First-principles data

crystal & symmetry & case & theory & remark & conduction-band effective mass [m_e] \\
\hline
Li₂YBiTe₄ & P2/m, no. 10 & - & SCAN & doubtful & 0.26 \\
CuHg₂GaSe₄ & I4̄2m, no. 121 & - & MVS & - & 0.09 \\
MgCdSSe & P3m1, no. 156 & - & WC & - & 0.16 \\
CuIrSiS4 & Imma & - & GGA-PBEsol & - & 0.41 \\
Ga4BAs5 & I-4m2 & - & GGA-PBEsol & - & 0.09 \\
AgCu2VSe4 & P-42m & - & r2SCAN+SOC & doubtful & 2.02 \\
Li₇O₂Cl₃ & I4/mmm, no. 139 & - & r²SCAN & - & 0.56 \\
SrCaMg4P2As2 & Cm & - & GGA-PBEsol & doubtful & 0.37 \\
CsCdZn₃As₃ & Pmm2, no. 25 & - & r2SCAN+rVV10 & doubtful: the gap is so narrow that the bands may be inverted & 0.22 \\
KLiGeF₆ & P312, no. 149 & - & AK13 & - & 2.23 \\
GaTaSe₄ & P2/c, no. 13 & - & HSE & - & 0.85 \\
Sr2Cu3AgTe4 & C222 & - & revTPSS & - & 0.24 \\
AlGaSSe₂ & Cc, no. 9 & - & LDA & doubtful & 0.26 \\
Cs₂Rb₆Te₃Se & Fmm2, no. 42 & - & GGA-PBEsol & - & 0.30 \\
BeCd3Te2Se2 & Cmm2 & - & PBEsol+D3(BJ) & - & 0.11 \\
Cs2CdZnP2 & P-6m2 & - & TASK & - & 0.14 \\
LaAuOS & Cmme, no. 67 & - & WC & - & 0.36 \\
CdGa₂Se₂ & R3̄m, no. 166 & - & HSE & - & 0.16 \\
Si3GeSn2 & I-4m2 & - & HLE17 & - & 0.04 \\
AuAlS₂ & R3̄m, no. 166 & - & LDA & - & 0.29 \\
Mg₂Zn₄Se₃Te₃ & P3m1, no. 156 & - & r2SCAN+rVV10 & - & 0.15 \\
MgCd5S2Te4 & P3m1 & - & HISS & - & 0.16 \\
HfTiSe₃S & C2, no. 5 & - & r2SCAN+rVV10 & doubtful: the gap is so narrow that the bands may be inverted & 0.54 \\
KNO3 & R3m & +0.5% biaxial strain in the (10-10) plane & GGA-PBEsol & - & 2.57 \\